DFT results

Mg2MnWO6 (space group P21/c, No. 14)
functional: r2SCAN+U
electron effective mass for density of states calculations: 2.5 m_e
NC (300 K): 1e+20 cm^-3
gap to the next-higher conduction band in the same spin channel: 0.00 eV
mh: 5.9 m_e
mdh*: 9.4 m_e
effective density of states in the valence band at room temperature: 7.2e+20 cm^-3

K3BiPu2S6 (space group C2/m, No. 12)
functional: r2SCAN+rVV10
number of electrons in occupied 3p states per K atom: 6.0
band center ε_3p − E_VBM of occupied K states: -14.10 eV
number of electrons in occupied 6s states per Bi atom: 1.9
band center ε_6s − E_VBM of occupied Bi states: -10.44 eV
number of electrons in occupied 6p states per Bi atom: 2.1
number of electrons in occupied 6d states per Pu atom: 2.0

TaPd2Pt5 (space group I4/mmm)
functional: r2SCAN
CIE L*: 83
colour parameter a*: 2
color parameter b*: 2
CIELAB chroma: 3

NbPd6Te (space group P4/mmm, No. 123)
functional: r2SCAN
remark: metallic, and in good metals electrons carry most of the heat
ratio of bulk modulus to shear modulus: 3.62
longitudinal speed of sound: 4.40 km/s
shear-wave speed cs: 1.98 km/s
mean sound velocity vm: 2.23 km/s
Debye characteristic temperature: 262 K
κL,min: 0.73 W m⁻¹ K⁻¹

NiAl (space group Pmmn, No. 59)
functional: r2SCAN
real dielectric function ε1(633 nm): 0.72
imaginary part of the dielectric constant at a wavelength of 633 nm: 11

SbTeCl (space group P3m1)
functional: r2SCAN shifted to the HSE06 gap with spin–orbit coupling
ordinary refractive index at 589 nm: 4.39
index of refraction along c at a wavelength of 589 nm: 3.43

AgAu4Zn3 (space group P4/mmm)
functional: r2SCAN
electronic density of states N(EF) with SO coupling: 0.25 per eV per atom

C20H18N2O8 (space group P-1, No. 2)
functional: r2SCAN+rVV10
heat of formation: -0.34 eV per atom

Ba2AmOsO6 (space group Fm-3m, No. 225)
functional: r2SCAN
450 nm reflectance: 13 %
550 nm reflectance: 14 %
633 nm reflectance: 11 %
650 nm reflectance: 12 %

C10H10N4O (space group Cc, No. 9)
functional: r2SCAN+rVV10
number of electrons in occupied 2p states per N atom: 3.3
band center ε_2p − E_VBM of occupied N states: -5.18 eV

Fe3Al (space group P4/mmm, No. 123)
functional: r2SCAN
real dielectric function ε1(633 nm): -0.44
imaginary part of the dielectric constant at a wavelength of 633 nm: 19

zinc blende LaN
functional: r2SCAN shifted to the HSE06 gap
direct absorption coefficient at 589 nm: 0.00 per μm
limiting efficiency of a 0.5-micrometre-thick solar cell based on the direct absorption spectrum: 1.8 %

FeSiB (space group C2/m, No. 12)
functional: r2SCAN
heat of formation: -0.17 eV per atom

CsGdCdSe3 (space group Cmcm, No. 63)
functional: r2SCAN+rVV10
largest spin magnetic moment in an atom-centered sphere: 6.99 μB
energy change from the most favourable altermagnetic order to the most favourable competing order: -1.3 meV per magnetic atom

Ti4SiN3 (space group P63/mmc, No. 194)
functional: r2SCAN
σ_abs/V for a small spherical nanoparticle in water at λ = 400–700 nm: 23 μm²/μm³
σ_abs/V for a small spherical nanoparticle in water at λ = 700–1350 nm: 4.0 μm²/μm³

V12Ge3As (space group Pmmm, No. 47)
functional: r2SCAN
unscreened free-carrier plasma energy ħω_p: 3.08 eV
position of the lowest plasmon resonance: 20.82 eV
fraction of incident sunlight absorbed by an opaque specimen: 38 %
luminous transmittance T_lum for a 10 nm thin film: 14 %
hyperbolic bandwidth: 0.00 eV
average interband dielectric loss factor ε″ over the 800–2500 nm band: 45

ZrRuAu2 (space group P4/mmm, No. 123)
functional: r2SCAN
D(EF): 0.16 per eV per atom

Sc11Pd4Ga9 (space group Cmmm, No. 65)
functional: r2SCAN
ρλ product along the least favorable axis: 52.5 ×10⁻¹⁶ Ω m²
transport spin polarization Pt: -3 %

YTiS3 (space group Pnma, No. 62)
functional: r2SCAN
G-modulus: 42.9 GPa
Young's modulus (Y): 110 GPa
Poisson ratio (ν): 0.29
crystallographic density Dx: 3.90 g/cm3
bulk modulus B: 84.9 GPa
universal anisotropy: 0.54

Tl3Bi3US8 (space group R-3m, No. 166)
functional: r2SCAN+rVV10
number of electrons in occupied 6s states per Tl atom: 1.9
band center ε_6s − E_VBM of occupied Tl states: -4.80 eV
number of electrons in occupied 6p states per Tl atom: 0.9
number of electrons in occupied 6s states per Bi atom: 2.0
band center ε_6s − E_VBM of occupied Bi states: -10.51 eV
number of electrons in occupied 6p states per Bi atom: 2.1

Y6BiAs3S2 (space group C2/m, No. 12)
functional: r2SCAN
unscreened free-carrier plasma energy ħω_p: 3.91 eV
minimum unscreened plasma energy over polarizations: 3.77 eV
position of the lowest plasmon resonance: 16.43 eV
fraction of incident sunlight absorbed by an opaque specimen: 63 %
luminous transmittance T_lum for a 10 nm thin film: 57 %
hyperbolic bandwidth: 0.00 eV

tungsten bronze NaBa2Nb5O15 (space group P4bm, No. 100)
functional: r2SCAN
valence-band separation Ev1 − Ev2: 0.00 eV

Ti3Ni2Rh2 (space group C2/m, No. 12)
functional: r2SCAN
average QTAIM atomic volume of Ti: 9.7 Å^3
average QTAIM atomic volume of Ni: 14.3 Å^3
average QTAIM atomic volume of Rh: 18.9 Å^3

Y3Bi2As (space group P-3m1)
functional: HSE06
calculated Eg: 0.00 eV